Calculated properties

Compound; Space group; System; Functional; Remark; Result
CaZrO₃; -; film with its surfaces parallel to the (010) planes, with a thickness of about 10 Å, orientation given in the ordered crystal's own axes; HISS; -; EA 1.07 eV
TaVSi (0 0 1) surface; No. 62; film 7.8 angstroms in thickness; HSE12s; doubtful: it includes the strain energy of another functional's geometry; surface energy 3.24 J/m2